Computed values

[r2SCAN] cubic NbCrMn4 (F-43m, #216): average Bader volume of Nb = 16.2 Å3, average Bader volume of Cr = 13.5 Å3, average Bader volume of Mn = 13.7 Å3
[r2SCAN] tetragonal Ba2Pt4ZnIn3 (P-4m2, #115): average Bader volume of Ba = 25.7 Å3, average Bader volume of Pt = 27.7 Å3, average Bader volume of Zn = 16.4 Å3, average Bader volume of In = 19.6 Å3
[r²SCAN+rVV10] tetragonal K4AgBr5 (I4, #79): average Bader volume of K = 21.5 Å3, average Bader volume of Ag = 22.9 Å3, average Bader volume of Br = 43.0 Å3
[r2SCAN] GaHfS (P4/nmm): average Bader volume of Ga = 18.1 Å3, average Bader volume of Hf = 13.5 Å3, average Bader volume of S = 20.6 Å3
[r2SCAN] Ta2Rh3 (Fdd2): average Bader volume of Ta = 13.2 Å3, average Bader volume of Rh = 16.9 Å3
[r2SCAN] hexagonal YRh3 (P6_3/mmc, #194): average Bader volume of Y = 14.6 Å3, average Bader volume of Rh = 17.9 Å3
[r2SCAN] tetragonal VH2 (I4/mmm, #139): average Bader volume of V = 9.7 Å3, average Bader volume of H = 5.1 Å3
[r2SCAN] monoclinic La3ZnSn3 (C2/m, #12): average Bader volume of La = 26.3 Å3, average Bader volume of Zn = 20.2 Å3, average Bader volume of Sn = 35.4 Å3
[r2SCAN] hexagonal Hf6RuTe2 (P-62m, #189): average Bader volume of Hf = 17.6 Å3, average Bader volume of Ru = 24.8 Å3, average Bader volume of Te = 28.9 Å3
[r2SCAN] monoclinic VO(AsO4) (Cc, #9): average Bader volume of V = 6.6 Å3, average Bader volume of As = 7.5 Å3, average Bader volume of O = 14.7 Å3
[r2SCAN] monoclinic Sr5Pd2 (C2/c, #15): average Bader volume of Sr = 29.5 Å3, average Bader volume of Pd = 56.0 Å3
[r²SCAN+rVV10] orthorhombic La4SbSe3 (Cmmm, #65): average Bader volume of La = 23.8 Å3, average Bader volume of Sb = 41.6 Å3, average Bader volume of Se = 33.8 Å3